Simulation summary

Q: What does r2SCAN+rVV10 give for amorphous HfO2 with an initial OH coverage of 6.7 nm⁻², after substitution of 6.7 OH/nm² by Br (A = 1.20 nm² per surface cell) (remark: a rebuilt layer, which a real surface needn't reach; one patch of a glass that a learned potential made)?
A: The average Bader charge, before surface modification, on surface Hf atoms that receive 1 added Br is 2.68 e, the ⟨q_Bader⟩ after modification, surface Hf coordinated by 1 added Br is 2.63 e, the dbb(Hf–O), mean over intact back bonds, before modification, surface Hf bonded to 1 added Br is 2.104 Å and the mean bond distance from surface Hf carrying 1 added Br to its back-bonded O neighbours, intact bonds, after modification is 2.118 Å.

Task: estimate the r2SCAN+rVV10 result for initially bare amorphous InGaZnO4, after adsorbing 6.0 HF per nm² (1.16 nm² cell) (remark: a rebuilt layer, which a real surface needn't reach; one patch of a glass that a learned potential made).
Answer: average Bader charge, before surface modification, on surface In atoms that receive 1 added F 1.93 e, ⟨q_Bader⟩ after modification, surface In coordinated by 1 added F 2.00 e, dbb(In–O), mean over intact back bonds, before modification, surface In bonded to 1 added F 2.134 Å and mean bond distance from surface In carrying 1 added F to its back-bonded O neighbours, intact bonds, after modification 2.139 Å

Task: estimate the r2SCAN+rVV10 result for the clean Al(110) surface after uptake of 6.7 F atoms/nm² (A = 0.90 nm² per surface cell) (remark: a rebuilt layer, which a real surface needn't reach).
Answer: ⟨q_Bader⟩ before modification, lifted surface Al bonded to 5 added F -0.07 e, mean Bader charge of lifted surface Al bonded to 5 F from the added atoms, after modification 2.63 e, Al–Al distance prior to modification, averaged over the intact back bonds of a lifted surface Al that ends up bound to 5 added F 2.821 Å and mean length after the modification step of the back bonds to aluminum that remain intact, at a lifted surface aluminum atom bonded to 5 of the added fluorine atoms 3.205 Å

Task: estimate the r2SCAN+rVV10 result for initially adsorbate-free monoclinic ZrO2(-111) after uptake of 10.5 HBr per nm² (A = 1.33 nm² per surface cell) (remark: a rebuilt layer, which a real surface needn't reach).
Answer: average Bader charge, before surface modification, on surface O atoms that receive 1 added H -1.32 e, ⟨q_Bader⟩ after modification, surface O coordinated by 1 added H -1.31 e, dbb(O–Zr), mean over intact back bonds, before modification, surface O bonded to 1 added H 2.146 Å and mean bond distance from surface O carrying 1 added H to its back-bonded Zr neighbours, intact bonds, after modification 2.121 Å

Task: estimate the r2SCAN+rVV10 result for initially bare α-Al2O3(0001), after adsorbing 10.2 HCl per nm² (1.37 nm² cell) (remark: a rebuilt layer, which a real surface needn't reach).
Answer: average Bader charge, before surface modification, on surface O atoms that receive 1 added H -1.71 e, ⟨q_Bader⟩ after modification, surface O coordinated by 1 added H -1.51 e, dbb(O–Al), mean over intact back bonds, before modification, surface O bonded to 1 added H 1.827 Å and mean bond distance from surface O carrying 1 added H to its back-bonded Al neighbours, intact bonds, after modification 1.895 Å

Task: estimate the r2SCAN+rVV10 result for a rearranged form of amorphous SiO2 with OH, after adsorbing 2.8 HF per nm² (1.45 nm² cell) (remark: a rebuilt layer, which a real surface needn't reach; one patch of a glass that a learned potential made).
Answer: average Bader charge, before surface modification, on surface Si atoms that receive 1 added F 3.35 e, ⟨q_Bader⟩ after modification, surface Si coordinated by 1 added F 3.37 e, dbb(Si–O), mean over intact back bonds, before modification, surface Si bonded to 1 added F 1.627 Å and mean bond distance from surface Si carrying 1 added F to its back-bonded O neighbours, intact bonds, after modification 1.615 Å

Task: estimate the r2SCAN+rVV10 result for the initially bare bixbyite In2O3(111) surface at hydrogen coverage of 13.5 atoms nm⁻² (A = 1.78 nm² per surface cell) (remark: a rebuilt layer, which a real surface needn't reach; electrons probably enter the slab's conduction band, so it's sensitive to the cell and method).
Answer: average Bader charge, before surface modification, on surface In atoms that receive 1 added H 1.90 e, ⟨q_Bader⟩ after modification, surface In coordinated by 1 added H 1.76 e, dbb(In–O), mean over intact back bonds, before modification, surface In bonded to 1 added H 2.158 Å and mean bond distance from surface In carrying 1 added H to its back-bonded O neighbours, intact bonds, after modification 2.206 Å

Task: estimate the r2SCAN+rVV10 result for Si(111) with a full top-site Cl termination (one Cl per top Si atom) after adsorbing 6.9 Cl per nm² (A = 1.15 nm² per surface cell) (remark: a rebuilt layer, which a real surface needn't reach).
Answer: average Bader charge, before surface modification, on surface Si atoms that receive 1 added Cl 0.03 e, ⟨q_Bader⟩ after modification, surface Si coordinated by 1 added Cl 0.54 e, starting mean length of the surviving Si–Si back bonds at surface Si to which 1 added Cl will be bonded 2.352 Å and ⟨d(Si–Si)⟩ of the intact back bonds after modification for surface Si bonded to 1 of the added Cl atoms 2.326 Å

Q: What does r2SCAN+rVV10 give for fluorinated ZnO(0001) (wurtzite, starting from 5.6 bridging F/nm², 0.9 O/nm² removed, 2 F added per removed O) (A = 1.08 nm² per surface cell) (remark: a rebuilt layer, which a real surface needn't reach; the polar slab has an unscreened field)?
A: The average Bader charge, before surface modification, on surface Zn atoms that receive 1 added F is 1.33 e, the ⟨q_Bader⟩ after modification, surface Zn coordinated by 1 added F is 1.38 e, the initial average length of the back bonds to fluorine and oxygen left intact by the modification, for surface zinc that binds 1 of the introduced fluorine atoms is 2.019 Å and the mean bond length of the unbroken Zn–F and Zn–O backbonds after surface modification (surface Zn bound to 1 of the added F atoms) is 2.018 Å.

Task: estimate the r2SCAN+rVV10 result for a reconstructed, initially clean β-Ga2O3(010) slab with 2 F substituted for each of 5.1 O atoms per nm² (A = 1.37 nm² per surface cell) (remark: a rebuilt layer, which a real surface needn't reach).
Answer: average Bader charge, before surface modification, on surface Ga atoms that receive 1 added F 1.98 e, ⟨q_Bader⟩ after modification, surface Ga coordinated by 1 added F 2.03 e, dbb(Ga–O), mean over intact back bonds, before modification, surface Ga bonded to 1 added F 1.963 Å and mean bond distance from surface Ga carrying 1 added F to its back-bonded O neighbours, intact bonds, after modification 1.939 Å

Q: What does r2SCAN+rVV10 give for the clean Cu(110) surface after uptake of 22.3 F atoms/nm² (A = 0.72 nm² per surface cell) (remark: a rebuilt layer, which a real surface needn't reach)?
A: The average Bader charge, before surface modification, on surface Cu atoms that receive 1 added F is 0.00 e, the ⟨q_Bader⟩ after modification, surface Cu coordinated by 1 added F is 0.20 e, the starting mean length of the surviving Cu–Cu back bonds at surface Cu to which 1 added F will be bonded is 2.522 Å and the ⟨d(Cu–Cu)⟩ of the intact back bonds after modification for surface Cu bonded to 1 of the added F atoms is 2.514 Å.

Q: What does r2SCAN+rVV10 give for initially bare RuAl(110), after adsorbing 12.0 Br per nm² (1.00 nm² cell) (remark: a rebuilt layer, which a real surface needn't reach; r2SCAN+rVV10's magnetism here may be an artefact)?
A: The average Bader charge, before surface modification, on surface Ru atoms that receive 2 added Br is -1.83 e, the ⟨q_Bader⟩ after modification, surface Ru coordinated by 2 added Br is -1.24 e, the dbb(Ru–Al), mean over intact back bonds, before modification, surface Ru bonded to 2 added Br is 2.577 Å and the mean bond distance from surface Ru carrying 2 added Br to its back-bonded Al neighbours, intact bonds, after modification is 2.599 Å.

Task: estimate the r2SCAN+rVV10 result for AlN(10-10), with one NH2 on each top Al and one H on each top N, after adsorbing 8.6 HCl per nm² (A = 0.93 nm² per surface cell).
Answer: ⟨q_Bader⟩ before modification, lifted surface N bonded to 2 added H -1.55 e and mean Bader charge of lifted surface N bonded to 2 H from the added atoms, after modification -1.14 e

Q: What does r2SCAN+rVV10 give for β-Si3N4(0001) with 6.0 F and 6.0 NH per nm², after replacing 0.7 N per nm² by 3 F each (1.50 nm² cell) (remark: a rebuilt layer, which a real surface needn't reach)?
A: The average Bader charge, before surface modification, on surface Si atoms that receive 1 added F is 3.22 e, the ⟨q_Bader⟩ after modification, surface Si coordinated by 1 added F is 3.26 e, the dbb(Si–N), mean over intact back bonds, before modification, surface Si bonded to 1 added F is 1.737 Å and the mean bond distance from surface Si carrying 1 added F to its back-bonded N neighbours, intact bonds, after modification is 1.717 Å.

Task: estimate the r2SCAN+rVV10 result for TiO2(101) (anatase, initially bare) after HBr adsorption to a surface coverage of 0.9 per square nanometer (A = 1.16 nm² per surface cell).
Answer: average Bader charge, before surface modification, on surface Ti atoms that receive 1 added Br 2.29 e, ⟨q_Bader⟩ after modification, surface Ti coordinated by 1 added Br 2.29 e, dbb(Ti–O), mean over intact back bonds, before modification, surface Ti bonded to 1 added Br 1.912 Å and mean bond distance from surface Ti carrying 1 added Br to its back-bonded O neighbours, intact bonds, after modification 1.983 Å

Task: estimate the r2SCAN+rVV10 result for initially clean rutile SnO2(110) with 3.1 O atoms per nm² each replaced by 2 Cl atoms (A = 1.29 nm² per surface cell) (remark: sensitive to the slab's thickness).
Answer: average Bader charge, before surface modification, on surface Sn atoms that receive 1 added Cl 2.55 e, ⟨q_Bader⟩ after modification, surface Sn coordinated by 1 added Cl 2.52 e, dbb(Sn–O), mean over intact back bonds, before modification, surface Sn bonded to 1 added Cl 2.070 Å and mean bond distance from surface Sn carrying 1 added Cl to its back-bonded O neighbours, intact bonds, after modification 2.072 Å

Q: What does r2SCAN+rVV10 give for F/NiAl(110) with 13.0 F atoms nm⁻² adsorbed on the originally clean surface (A = 0.92 nm² per surface cell) (remark: a rebuilt layer, which a real surface needn't reach)?
A: The average Bader charge, before surface modification, on surface Al atoms that receive 1 added F is 2.00 e, the ⟨q_Bader⟩ after modification, surface Al coordinated by 1 added F is 1.94 e, the dbb(Al–Ni), mean over intact back bonds, before modification, surface Al bonded to 1 added F is 2.461 Å and the mean bond distance from surface Al carrying 1 added F to its back-bonded Ni neighbours, intact bonds, after modification is 2.563 Å.

Task: estimate the r2SCAN+rVV10 result for the clean Mo(100) surface after uptake of 5.1 N atoms/nm² (A = 0.79 nm² per surface cell) (remark: r2SCAN+rVV10's magnetism here may be an artefact).
Answer: average Bader charge, before surface modification, on surface Mo atoms that receive 2 added N -0.10 e, ⟨q_Bader⟩ after modification, surface Mo coordinated by 2 added N 0.48 e, starting mean length of the surviving Mo–Mo back bonds at surface Mo to which 2 added N will be bonded 2.713 Å and ⟨d(Mo–Mo)⟩ of the intact back bonds after modification for surface Mo bonded to 2 of the added N atoms 2.866 Å

Q: What does r2SCAN+rVV10 give for GaN(0001), with OH on three in four of the top Ga atoms and H2O on the rest, after adsorbing 5.7 HCl per nm² (1.05 nm² cell) (remark: a rebuilt layer, which a real surface needn't reach; the polar slab has an unscreened field; the starting surface has a lower form)?
A: The ⟨q_Bader⟩ before modification, lifted surface N bonded to 1 added H is -1.66 e, the mean Bader charge of lifted surface N bonded to 1 H from the added atoms, after modification is -1.17 e, the mean intact N–Ga back-bond length prior to modification for a raised surface N atom that binds 1 added H is 1.945 Å and the N–Ga bond length following modification, averaged over the intact back bonds of raised surface N bonded to 1 added H is 2.048 Å.

Task: estimate the r2SCAN+rVV10 result for the initially bare InP(110) surface at HCl coverage of 8.2 nm⁻² (A = 1.47 nm² per surface cell) (remark: a rebuilt layer, which a real surface needn't reach).
Answer: ⟨q_Bader⟩ before modification, lifted surface P bonded to 2 added H -0.82 e, mean Bader charge of lifted surface P bonded to 2 H from the added atoms, after modification 0.78 e, mean intact P–In back-bond length prior to modification for a raised surface P atom that binds 2 added H 2.509 Å and P–In bond length following modification, averaged over the intact back bonds of raised surface P bonded to 2 added H 2.559 Å

Task: estimate the r2SCAN+rVV10 result for initially bare Si0.5Ge0.5(100), with buckled dimers (p(2×2)), after adsorbing 6.5 F per nm² (A = 1.23 nm² per surface cell) (remark: a rebuilt layer, which a real surface needn't reach; one random arrangement of the alloy).
Answer: ⟨q_Bader⟩ before modification, lifted surface Si bonded to 3 added F 0.03 e and mean Bader charge of lifted surface Si bonded to 3 F from the added atoms, after modification 2.63 e